At the DFT-PBEsol level, the (11-20) Ni2AsI surface in No. 187 (5.6 Å thick film) shows a density of electronic states g(E) within roughly 0.2 eV on either side of the Fermi level of 0.693 states/eV per atom.
According to DFT-PBEsol, Pt3PdGeSi3 in No. 6 has a density of electronic states g(E) within roughly 0.4 eV on either side of the Fermi level of 0.268 states/eV per atom.
When bulk GeS2 (phase not stated) is measured, the band gap is 3.4 eV. At the DFT-PBEsol level, the (110) germanium(IV) sulfide-II surface (9.8 Å thick film) shows a theoretical bandgap energy of 1.96 eV.
At the optB88-vdW level, Pt6Li3Pd in No. 6 (remark: doubtful: it includes the strain energy of another functional's geometry) shows an excess enthalpy over a mechanical mixture of R-3m Pt3Pd2 and R-3m Pt3Li2 of -11.49 meV atom⁻¹.